monoclinic CdCu₂GeS₂Te₂ (C2, #5) by r²SCAN shifted to the HSE06 gap => refractive index at 8° from [001] at a wavelength of 589 nm 3.40, refractive index n along [010] at λ = 589 nm 3.59, principal refractive index at 589 nm (axis close to the bc-plane normal) 4.02
orthorhombic BrHHg₂O₂ (Cmmm, #65) by r²SCAN shifted to the HSE06 gap => refractive index along the a axis at 589 nm 2.24, refractive index n along [010] at λ = 589 nm 2.20, refractive index nc at 589 nm 2.00
orthorhombic B₂Li₄O₆V (Pnnm, #58) by r²SCAN+U shifted to the HSE06 gap => refractive index along the a axis at 589 nm 1.71, refractive index n along [010] at λ = 589 nm 1.70, refractive index nc at 589 nm 1.64
Rb2Nb3O5Cl7 (C2/c) by r²SCAN shifted to the HSE06 gap => refractive index nc at 589 nm 1.98, refractive index n along [010] at λ = 589 nm 2.00, refractive index along a* (λ = 589 nm) 2.07
Cs2UTeI5 (I4mm) by r²SCAN+U shifted to the HSE06 gap => index of refraction at 589 nm for light polarized perpendicular to the c-axis 2.12, refractive index nc at 589 nm 2.37
tetragonal CdCuF₆Rb₂ (P4/mmm, #123) by r²SCAN shifted to the HSE06 gap => index of refraction at 589 nm for light polarized perpendicular to the c-axis 1.52, refractive index nc at 589 nm 1.48
hexagonal AuGeLa₃Se₇ (P6₃, #173) by r²SCAN+rVV10 shifted to the HSE06 gap => index of refraction at 589 nm for light polarized perpendicular to the c-axis 3.17, refractive index nc at 589 nm 3.06
rhombohedral Cl₆KNa₂Pu (R3, #146) by r²SCAN+rVV10 shifted to the HSE06 gap => index of refraction at 589 nm for light polarized perpendicular to the c-axis 1.61, refractive index nc at 589 nm 1.60
triclinic C₅H₁₃N₃O₃ (P-1, #2) by r²SCAN+rVV10 shifted to the HSE06 gap => refractive index at 28° from [001] at a wavelength of 589 nm 1.47, n (λ = 589 nm, E at 40° to a) 1.62, index of refraction at 46° to the b-axis for a wavelength of 589 nm 1.64
monoclinic AgCl₇Rb₂ (C2/m, #12) by r²SCAN+rVV10 shifted to the HSE06 gap => refractive index (589 nm, nearly ⊥ ab plane) 2.10, n (λ = 589 nm, E at 6° to a) 2.36, refractive index n along [010] at λ = 589 nm 2.87
monoclinic BCsSe₃ (Cc, #9) by r²SCAN+rVV10 shifted to the HSE06 gap => n (λ = 589 nm, E at 3° to a) 2.14, refractive index n along [010] at λ = 589 nm 2.21, refractive index (589 nm, nearly ⊥ ab plane) 2.64
orthorhombic AlF₆FrMg (Imma, #74) by r²SCAN shifted to the HSE06 gap + spin-orbit coupling => refractive index along the a axis at 589 nm 1.48, refractive index n along [010] at λ = 589 nm 1.47, refractive index nc at 589 nm 1.47